DFT results

At the RPBE level, Cu_4 on TiN(111):F, with F in all sites of the next N layer (putative global minimum, unreacted with the surface) (remark: the same calculation in r2SCAN+rVV10 missed its lab check; an idealized termination) shows a binding energy per atom against isolated adatoms (positive if bound) of 1.41 eV, an energy to detach one atom as an isolated adatom of 2.05 eV, an energy per atom relative to the bulk metal of 1.62 eV, a binding energy per atom against free atoms (positive if bound) of 1.42 eV and an energy to split into adsorbed clusters of 2 and 2 atoms of 1.51 eV.

At the r²SCAN+rVV10//rev-vdW-DF2 level, NH₂N* → NH₂* + N* on Ni(111) (remark: the same calculation in rev-vdW-DF2 missed its lab check) shows an activation barrier from the adsorbed reactant of 0.84 eV.

According to rev-vdW-DF2, one zinc atom incorporated on the cobalt sublattice of CoSi at 4.3 Å below the Co/Si-terminated (100) face has a height of Zn above the clean surface's top atoms of -4.33 Å, a displacement of Zn from the lattice site of 0.04 Å, a distance from Zn to the nearest Si of 2.45 Å, a distance from Zn to the nearest Co of 2.60 Å, a Bader charge of Zn of 0.17 e and a largest displacement of a host atom of 0.17 Å.

According to r2SCAN, the fcc Cu(001) / bcc W(001) junction (listed from the bottom up, matched at 8:5 surface cells, strained by up to 0.5%, each crystal's close-packed rows turned from the last one's by 18°) (remark: this method missed its lab check; an idealized interface; it has moments that may be an artifact) has a work of adhesion (between the lower Cu and the upper W) of 3.66 J/m².

According to HSE06+rVV10 on r²SCAN+rVV10 geometries, single Mn adatom on a free-standing pristine InSe monolayer (remark: the same calculation in r2SCAN+rVV10 missed its lab check; the top is a crossing of two electronic states; may not be converged) has an energy relative to the free atom (at the transition state for passing through) of -0.06 eV.

At the ωB97M-V/C-PCM//B3LYP-D4 level, the Si–N bond-breaking reaction of Si(NH₂)₃-NHSiH₃ (a cluster representing silicon nitride) with HF and H₃PO₄ in water (microsolvated by 3 additional H2O, c(preassociated etchant) = 1 mol/L, associative path) (remark: this method missed its lab check; in ωB97M-V/SMD it lies below a neighboring minimum, so is no barrier from that side) shows a Gibbs energy of the second transition state relative to the separated reactants (H transfer, 25 °C) of -55.7 kJ/mol and a Gibbs energy of the fourth transition state relative to the separated reactants (H transfer, 25 °C) of -75.8 kJ/mol.

At the CCSD(T)//ωB97X-D3(BJ) level, the gas-phase dissociative ionization e⁻ + MeCpH → C6H7 (SMILES [CH2]C1=CC=CC1) + H⁺ + 2 e⁻ (parent molecule: 1-methylcyclopentadiene) shows a thermochemical threshold energy at 0 K of 17.12 eV.

At the rev-vdW-DF2 level, the surface reaction H₂O_ads → OH_ads + H_ads on Mo(110) with 8.0 × 10¹⁴ cm⁻² of preadsorbed O (surface cell area 1.12 nm²) (remark: this method missed its lab check on clean surfaces' barriers; the barrier may be too high, as the path starts above the reactants' lowest state) shows an activation barrier from the adsorbed reactant of 0.76 eV, a reverse activation barrier from the separately adsorbed products of 1.61 eV and an energy of the transition state less that on the clean surface, both relative to the gas of 0.28 eV.

At the r²SCAN-D4//PBE0-D3(BJ) level, the gas-phase reaction BMe3(NCMe) → BMe3 + MeCN (NCMe: acetonitrile) (remark: this method missed its lab check) shows a bond dissociation enthalpy at 298 K of 22.7 kJ/mol.

According to r2SCAN, V_O near the a-HfO₂/a-In₃GaZn₂O₈ interface (4.0 Å from interface 1 in a-In₃GaZn₂O₈, coordinated by 3 In and 1 Zn) (remark: one site in one model; one charge is only metastable; the glass itself may hold the carrier; the defect moves or rebonds away from this site; not converged with the cell's size; a lower structure may be missing; the same calculation in HSE06 missed its lab check) has a transition level above valence band of amorphous In3GaZn2O8 (+2/0) of 1.57 eV.

At the ωB97M-V/SMD//B3LYP-D4 with 12 explicit outer waters level, aqueous-phase [Ca(HPO₄)(H₂O)₇] (dodecahedral, singlet, ligand bound by 1 phosphoryl O, protonated at phosphoryl O; ligand, in any protonation state: phosphate) shows a total intrinsic atomic orbital charge on the outer waters of -0.08 e.

According to r²SCAN ΔSCF on r²SCAN+rVV10 geometries, a surface Al atom (bonded to 3 N, and to C of the adsorbate; level with the adsorbate-free surface's top heavy atom; one of 2 alike) beside intact adsorbed RuCp2 on bare AlN(10-10) surface (adsorbed at a surface density of 1.08 × 10¹⁴ per cm²) (remark: its lab check passed, but had no case like this; partly dissociated, with a bond stretched by over 18%; its calibration, in a metal, may not carry over) has a core-level Al 2p3/2 binding energy (from the vacuum level of the adsorbate-free surface, calibrated to one measured line) of 77.93 eV.